Calculated properties

According to DFT-r2SCAN, GdZn (space group Pm-3m) has a mean energy of a set of vacancies of 1.45 eV.
At the DFT-r2SCAN level, Pt7Sn8MoS8 (space group P1) shows a bulk modulus of 117 GPa.
At the the study of doping limits (r²SCAN+rVV10, against HSE06's band edges) level, AgZnInSe3 (space group C2221) shows a p-type doping limit above the valence-band top of 0.42 eV, a n-type doping limit below the conduction-band bottom of 0.12 eV and a higher doping limit of 0.42 eV.
At the DFT-r2SCAN level, the (100) surface of Nb3N (space group Pnma) shows a surface energy of 2.43 J/m2.
According to DFT-r2SCAN, the (100) surface of sulvanite-type Cu3VTe4 (space group P-43m) (remark: may be polar) has a surface energy of 0.51 J/m2.
At the DFT-r2SCAN level, LiNbO3-type ZnSnO3 (space group R3c) shows a bulk modulus of 195 GPa.
At the DFT-r2SCAN level, Zr3NiGe3 (space group C2/m) shows a formation energy of -0.86 eV/atom.
According to DFT-r2SCAN, Y4GaSe3 (space group Pm-3m) has a magnetic moment of 0.00 μB/atom.